Simulation summary

When a neutral Ge-on-C antisite defect (site 3 of 4) in Sn$_2$Si$_3$C$_4$Ge [Cm] (simulation box of 30 atoms) is calculated with r²SCAN, the avg. 1NN radial relaxation around the defect (+ outward, − inward) is 0.267 Å and the maximum displacement of a host atom from its unrelaxed position is 0.294 Å. When the (110) surface of VAuZn2 [P4/mmm] (7.7 Å film) is calculated with GGA-PBEsol, the electron work function is 4.56 eV. When a (001) slab of fcc Fe [Fm-3m] (film thickness 3.5 Å) is calculated with GGA-PBE (remark: not the ground state), the electron work function is 4.68 eV. In the lab, Fe (γ, Fm-3m) shows a work function of 4.31 eV (thermionic). We ran PBE+D3(BJ) on a nanosheet of Ti$_5$AlI$_2$ [I4/mmm] (number of layers: 2) and found that its electron work function is 3.81 eV.